Task: estimate the r2SCAN result for AcBiTe (I4/mmm).
Answer: formation energy -1.4 eV per atom